rev-vdW-DF2 gives Nb5Ir (space group Cmmm) (at 4 GPa) a calculated electronic band gap of 0.00 eV.
LDA predicts that NiRuZr2 (space group Pmc2_1) has an electronic density of states near the Fermi level (within about 0.2 eV) of 0.586 states/eV per atom.
MGGAC predicts that C22H15I2O6P (space group P1) has an electron effective mass m* of 4.08 mₑ.
r²SCAN gives Co3Ni3Pd2 (space group P3m1) a calculated electronic band gap of 0.00 eV.
HSE06+D3 predicts that SnClF3 (space group Cmcm) (at 4 GPa) has a calculated electronic band gap of 3.81 eV.
PET-OMAD-S+D3(BJ) (machine-learned potential) predicts that Al2GeMgO6 (space group P-3m1) (-2.4% equibiaxial strain in (0001), other strain components zero) has a strain energy of 17.29 meV/atom and a mean biaxial stress (tension positive) of -11.65 GPa.
r²SCAN gives NiRu4 (space group I4/mmm) an electronic density of states near the Fermi level (within about 0.2 eV) of 1.230 states/eV per atom.
LDA gives BiSbSe3 (space group Cc) (remark: doubtful: it includes the strain energy of another functional's geometry) a ΔH_f of -0.21 eV per atom.
AM05 predicts that Al5Ru2Ta (space group I4/mmm) has an electronic density of states near the Fermi level (within about 0.2 eV) of 0.625 states/eV per atom.
SCAN predicts that HfO8VW2 (space group C222) (remark: doubtful: it includes the strain energy of another functional's geometry) has a ΔH_f of -2.47 eV per atom.
GGA-PBEsol predicts that Al2Cu2InSc2Sn (space group Cmmm) has an electronic density of states near the Fermi level (within about 0.2 eV) of 0.453 states/eV per atom, a Hill shear modulus of 58.38 GPa, a Young's modulus (Voigt–Reuss–Hill average) of 144.8 GPa, a ν (Hill average) of 0.240, a polycrystalline longitudinal elastic wave velocity v_l of 5.325 km s⁻¹ and a transverse elastic wave velocity in the polycrystal of 3.114 km s⁻¹.
r2SCAN+SOC predicts that Ba2IrO4 (space group I4/mmm) (-0.8% biaxial strain parallel to (100)) has an electronic density of states near the Fermi level (within about 0.2 eV) of 0.430 states/eV per atom.
HSE06 gives B2Fe2Ni (space group P4/mbm) a calculated electronic band gap of 0.00 eV.
r2SCAN+rVV10 gives S8SnVW2 (space group Imm2) (-2.25% equibiaxial strain in (010), other strain components zero) an electronic density of states near the Fermi level (within about 0.4 eV) of 0.203 states/eV per atom, a spin polarization near the Fermi level of 32.56 % and a largest on-site spin moment of 1.251 μ_B.
SCAN gives PbW3 (space group Pm-3n) a volume per atom of 16.9 Å³/atom.
LDA gives rocksaline MgN2W (-1% biaxial strain parallel to (0001)) a hole effective mass m_h* harmonically averaged over directions of 0.379 mₑ.
GGA-PBEsol predicts that V3Mn4Si (space group R-3m) (+2% uniaxial strain along [1-100], other dimensions held) (remark: doubtful) has a strain energy of 5.450 meV/atom.
r²SCAN gives Au2GeO4Sr (space group I222) a threshold energy for strong absorption (10 per micrometer) of 2.530 eV, a power reflection coefficient at 589 nm of 18.81 %, a n(589 nm) of 2.521, an imaginary refractive index (589 nm) of 0.149, a n(193 nm) of 2.078 and an imaginary refractive index (193 nm) of 0.951.
HSE06 predicts that C14H14I6Sn (space group Cc) has a calculated electronic band gap of 1.61 eV.
rSCAN gives FeLuNSe (space group P4/mmm) (remark: not the ground state; doubtful: it includes the strain energy of another functional's geometry) a ΔH_f of -0.73 eV per atom.
MS0 gives C7H6P2 (space group P2_1) (remark: doubtful) a hole effective mass m_h* harmonically averaged over directions of 3.774 mₑ.
GGA-PBEsol predicts that KMgAsO4 (space group I-4) has a volume per atom of 17.6 Å³/atom.
rev-vdW-DF2 gives Ca2TaPt4Si3 (space group P-4m2) a ΔH_f of -0.84 eV per atom.
r²SCAN gives TiAlO3 (space group Pnma) (+3% uniaxial strain along [010]) a calculated electronic band gap of 0.00 eV.